Li1 P1 Rb2 Se4 (space group Fddd) / r2SCAN+rVV10 / effective mass of electrons along the crystallographic a axis: 1.9 m_0 / electron effective mass along [001]: 2.1 m_0 / electron effective mass along b: 3.8 m_0
Ir2 Ta1 Ti1 Y1 (space group I-4m2) / r²SCAN / Y 4d PDOS at EF (states/eV/Y atom): 0.91 / Ti 3d PDOS at EF (states/eV/Ti atom): 0.72 / Ta 5d PDOS at EF (states/eV/Ta atom): 0.58 / Ir 5d PDOS at EF (states/eV/Ir atom): 0.20
AuTeO4 (space group Cmmm) / r2SCAN+rVV10 / ε2^inter(3 eV): 3.3 / ε2^inter(5 eV): 2.2
Na3 Pu2 Te6 Y1 (space group C2/m) / r2SCAN+rVV10 / Y–Te nearest-neighbor distance: 3.09 Å / Pu–Te nearest-neighbor distance: 3.14 Å / Na–Te nearest-neighbor distance: 3.21 Å
La1 Mg2 Zn3 (space group P6/mmm) / r²SCAN / Mg–Zn nearest-neighbor distance: 2.75 Å / La–Mg nearest-neighbor distance: 3.26 Å
B12 La1 Y1 (space group P4/mmm) / r²SCAN / shear elastic modulus: 112 GPa / Young modulus: 279 GPa / Poisson ratio: 0.24 / calculated density: 4.24 g/cc / bulk modulus: 180 GPa / universal anisotropic index: 2.2
Mo1 Nb15 O41 (space group C2) / r²SCAN / occupation n_4d per Nb atom: 2.5 / Nb 4d-band center vs. EF (occupied states): -3.71 eV / occupation n_4d per Mo atom: 3.4 / Mo 4d-band center vs. EF (occupied states): -4.17 eV / occupation n_2p per O atom: 4.8 / O 2p-band center vs. EF (occupied states): -2.41 eV
Ni1 O8 Ta2 Zn2 (space group C2/c) / r2SCAN+U / K/G: 2.67 / longitudinal speed of sound: 5.47 km/s / shear-wave speed cs: 2.73 km/s / vm: 3.06 km/s / Debye temperature (ΘD): 409 K / lower limit of lattice thermal conductivity: 1.2 W m-1 K-1